DFT results

HSE06-D3(BJ)//r2SCAN+rVV10 predicts that the reaction O-H* + Hf(MeCp)2Me(OMe) → O-Hf(MeCp)2(OMe)* + CH4 (Hf(MeCp)2Me(OMe) = methoxo(methyl)bis(methylcyclopentadienyl)hafnium) at a full inhibitor layer of aniline (bound by aniline + OH* → C6H6N* + H2O; 4.2 per nm²) on amorphous HfO2 surface bearing 6.7 OH groups per nm² (simulation cell cross-section 1.19 nm²) (remark: not checked against measurements; a surface atom is drawn up, over an unknown barrier; from a constrained structure, not a true saddle; one patch of a glass that a learned potential made) has a transition-state energy relative to the separated reactants of 2.99 eV, a surface reaction barrier starting from the adsorbed state of 3.85 eV and an ETS(inhibited) − ETS(uninhibited), each at its best site of 3.66 eV. rev-vdW-DF2//r2SCAN+rVV10 gives the reaction O-H* + Hf(NMe2)4 → O-Hf(NMe2)3* + HNMe2 (Hf(NMe2)4 = tetrakis(dimethylamido)hafnium) at a full inhibitor layer of butanoic acid (bound by nPrCOOH + OH* → C4H7O2* + H2O; 3.4 per nm²), less one molecule per cell, on amorphous SiO2 surface bearing 4.1 OH groups per nm² (simulation cell cross-section 1.45 nm²) (remark: not checked against measurements; from a constrained structure, not a true saddle; one patch of a glass that a learned potential made; the slab has a lower form; the true top may be higher) a transition-state energy relative to the separated reactants of -0.61 eV and a surface reaction barrier starting from the adsorbed state of 0.21 eV. r2SCAN+rVV10 gives the reaction O-H* + Ru(tmm)(CO)3 → O-Ru(CO)3(tmm·H)* (Ru(tmm)(CO)3 = tricarbonyl(trimethylenemethane)ruthenium) at a full inhibitor layer of ethanol (bound by EtOH + OH* → C2H5O* + H2O; 5.4 per nm²), less one molecule per cell, on amorphous Al2O3 surface bearing 7.2 OH groups per nm² (simulation cell cross-section 1.11 nm²) (remark: not checked against measurements; one patch of a glass that a learned potential made; the slab has a lower form) a transition-state energy relative to the separated reactants of 2.24 eV, a surface reaction barrier starting from the adsorbed state of 2.99 eV, an ETS(inhibited) − ETS(uninhibited), each at its best site of 1.77 eV and a final-state energy with products adsorbed, relative to reactants at infinite separation of 1.64 eV. rev-vdW-DF2//r2SCAN+rVV10 gives the reaction HfCp(NMe2)3 → C11H22HfN3* + H* (by C-H scission; HfCp(NMe2)3 = (cyclopentadienyl)tris(dimethylamido)hafnium) at a full inhibitor layer of 2,2,6,6-tetramethyl-3,5-heptanedione (enol) (bound by Hthd → C11H19O2* + ½ H2; 1.9 per nm²) on bare Ru(0001) surface (simulation cell cross-section 1.57 nm²) (remark: not checked against measurements) a transition-state energy relative to the separated reactants of 1.71 eV, a surface reaction barrier starting from the adsorbed state of 2.31 eV and an ETS(inhibited) − ETS(uninhibited), each at its best site of 4.04 eV. optB88-vdW//r2SCAN+rVV10 predicts that the reaction N-[C4H8O]* + HfCp(NMe2)3 → N-Hf(C5H5)(NMe2)2* + [C4H8O]NMe2* (HfCp(NMe2)3 = (cyclopentadienyl)tris(dimethylamido)hafnium) at a full inhibitor layer of butanal (bound by butanal → C4H8O*; 0.9 per nm²) on amorphous Si3N4 film surface with NH2 and NH site densities of 4.3 and 4.3 nm⁻², respectively (simulation cell cross-section 1.16 nm²) (remark: not checked against measurements; a structure isn't fully relaxed; from a constrained structure, not a true saddle; its edge-sharing tetrahedra may be unusually reactive; one patch of a glass that a learned potential made; the slab has a lower form) has a transition-state energy relative to the separated reactants of 4.09 eV and a surface reaction barrier starting from the adsorbed state of 5.48 eV. optB88-vdW//r2SCAN+rVV10 predicts that the reaction [C5H13O2Si]* + Ru(tmm)(CO)3 → [C5H13O2Si]Ru(tmm)(CO)2* + CO (Ru(tmm)(CO)3 = tricarbonyl(trimethylenemethane)ruthenium) at a full inhibitor layer of trimethoxy(propyl)silane (bound by Si(nPr)(OMe)3 → SiC5H13O2* + CH2O* + ½ H2; 2.0 per nm²) on bare W(110) surface (simulation cell cross-section 1.48 nm²) (remark: not checked against measurements; an unconfirmed saddle) has a transition-state energy relative to the separated reactants of 0.99 eV and a surface reaction barrier starting from the adsorbed state of 1.84 eV.